- BN (F-43m), vacancy of B next to a vacancy of N, charge +2, spin 1, about C3v symmetry, nucleus: B with 4 N at 1.56 to 1.57 Å, 2.9 Å from the atom with the most spin, mean of 3 alike: HSE06 hybrid DFT (remark: in a test radical the isotropic part was over 25% off the all-electron value) smallest-magnitude principal value of the ¹¹B hyperfine tensor -0.24 MHz, principal ¹¹B hyperfine coupling constant with the second-largest absolute value -1.30 MHz, boron-11 HFC principal value (largest in magnitude) -1.49 MHz, core contribution to A_iso(¹¹B) 0.11 MHz